## Y5AuTe4 (I4/m, no. 87), (001) face, slab thickness = 12.1 Å
r2SCAN meta-GGA results
remark: doubtful
DOS near EF (about ±0.2 eV): 0.496 states/eV per atom

## 1T-HfTe2
r2SCAN meta-GGA results
DOS near EF (about ±0.2 eV): 0.158 states/eV per atom
average vF: 3.667 10⁵ m/s

## Sc2N (I41/amd, no. 141)
GGA-PBEsol results
DOS near EF (about ±0.2 eV): 0.980 states/eV per atom

## Y3MnAl3Si2 (P-62m), (10-10) surface, 5.9 Å film
r2SCAN meta-GGA results
remark: not the ground state
DOS near EF (about ±0.2 eV): 0.447 states/eV per atom
spin polarisation near the Fermi level: -40.00 %
maximum local spin moment: 3.242 μ_B

## Sc4Zr5 (I4/mmm)
GGA-PBEsol results
DOS near EF (about ±0.2 eV): 1.332 states/eV per atom

## CoSeBr (Pmmn)
r²SCAN+rVV10 results
DOS near EF (about ±0.2 eV): 0.215 states/eV per atom
maximum local spin moment: 0.172 μ_B

## SrAgIn2 (R-3m, no. 166), (11-20) face, slab thickness = 4.7 Å
DFT-LDA results
DOS near EF (about ±0.2 eV): 0.956 states/eV per atom

## TaRu3Al2 (P4/mmm), (110) surface, 8.7 Å film
rVV10 results
remark: doubtful
DOS near EF (about ±0.2 eV): 0.750 states/eV per atom